First-principles data

r²SCAN+SOC gives Ta2Nb4C3N3 (P3m1) a volume per atom of 11 Å³/atom.

r2SCAN gives MgZnCdSnSe4 (I-4) a theoretical minimum direct band gap of 1.868 eV.

PBEsol gives HgSnAs2 (I-42d) an elastic stiffness constant C44 of 32.37 GPa, an isotropic Poisson ratio (VRH) of 0.313, a longitudinal wave velocity of the polycrystalline aggregate of 3.539 km s⁻¹, a transverse elastic wave velocity in the polycrystal of 1.848 km s⁻¹ and a Debye temperature from elastic constants of 202.4 K.

PBEsol predicts that CaCuF6 (R-3) (+1.6% isotropic strain within the (0001) plane) has a magnetic moment per atom of 0.1 μB/atom.